When the reaction ZnEt2 → ZnC2H5* + C2H5* (ZnEt2 = diethylzinc) on bare Mo(110) (1.12 nm² cell, gas at 10 Pa) is calculated with transition-state theory on r2SCAN+rVV10 (remark: this method missed its lab check on sticking probabilities; from a constrained structure, not a true saddle; with estimated vibrations), the log10 of the attempt frequency for reaction from the adsorbed state in s⁻¹ at 250 °C is 12.5 and the common logarithm of the forward reaction rate coefficient (per second, from the adsorbed state) at 250 °C is -9.2.